Simulation summary

[GGA-PBEsol] Sr3V2O8 [R-3m], -1.5% uniaxial strain along [1-100]: E_strain = 0.950 meV atom⁻¹, uniaxial stress (tension positive) = -1.395 GPa
[DFT-LDA] tetragonal Cu2CdGeTe4 [I-42m], biaxially strained by +2.4% in the (001) plane, cell otherwise fixed: E_strain = 11.60 meV atom⁻¹, ⟨σ∥⟩ (tension positive) = 2.740 GPa
[PET-MAD-S 1.6+D3(BJ) (machine-learned potential)] In3VO7 [R3m], -1% biaxial strain in the (0001) plane: E_strain = 0.597 meV atom⁻¹, ⟨σ∥⟩ (tension positive) = -0.643 GPa
[PET-MAD-S 1.6 (machine-learned potential)] orthorhombic La4AsPTe2 [Pmm2], -1% (001) biaxial strain: E_strain = 2.063 meV atom⁻¹, ⟨σ∥⟩ (tension positive) = -1.066 GPa